First-principles data

- Ta3Sn (Cmcm): HSE06 average DOS within approximately ±0.2 eV of the Fermi level 0.594 states/eV per atom